DFT results

H interstitial in amorphous In-Sn-Zn-O (In:Sn:Zn = 4:1:1) by DD-PBE0 (remark: a learned potential made the glass; not checked against measurements) → standard deviation σ of the site-resolved (+1/-1) charge-state transition levels (hydride centers only at charge -1) 0.20 eV
V_O in amorphous Ga-Sn-O (Ga:Sn = 1:1 at. ratio) by HSE06 (remark: a learned potential made the glass; not checked against measurements; the RPA puts such levels lower in energy; some of its traps are shallow in r2SCAN, and may ionise in a larger cell; at some sites another trap is over 1 eV lower) → standard deviation of the (+2/0) charge transition level over sites 0.57 eV, std. dev. of ε(+2/0) across sites, each charge state taken after any hop to lower energy 0.58 eV, standard deviation among sites of the +2/0 charge transition level, both charge states confined to one site 0.47 eV